reaction Ru(Me-amd)2(CO)2* → Ru(CH3NC(CH3)NCH2)(Me-amd)(CO)2* + H* on Ru(0001) precovered with 12.6 Si per nm², 1.59 nm² cell, Me-amd: N,N'-dimethylacetamidinate
functional: harmonic transition-state theory on rev-vdW-DF2
remark: this method missed its lab check on clean surfaces' barriers; the layer has a lower arrangement that the search missed; the surface itself rearranges; the search may have missed a lower arrangement of the layer
log10 of the fraction of gas-phase collisions with the surface that lead to reaction at 300 °C: -3.7

elementary step CH3OH* → CH2OH* + H* on Cl-covered Ir(111) with 7.8 preadsorbed Cl atoms per nm², 1.03 nm² cell
functional: harmonic transition-state theory on optB88-vdW//rev-vdW-DF2
remark: the same calculation in rev-vdW-DF2 missed its lab check on clean surfaces' barriers; the barrier may be too high, as the path starts above the reactants' lowest state; the layer rearranges into a higher form than its reference, and a lower one may exist; the search may have missed a lower arrangement of the layer
log10(reaction probability per collision from the gas) at 300 °C, site blocking by the layer ignored: -7.6

elementary step MoO2I2* → MoOI2* + O* on H-covered Mo(321) with 10.8 preadsorbed H atoms per nm², 1.11 nm² cell
functional: harmonic transition-state theory on optB88-vdW//rev-vdW-DF2
remark: the same calculation in rev-vdW-DF2 missed its lab check on clean surfaces' barriers; the layer rearranges into a higher form than its reference, and a lower one may exist; may be too fast, as any rise to the separated fragments isn't counted
log10(reaction probability per collision from the gas) at 300 °C, site blocking by the layer ignored: 0.0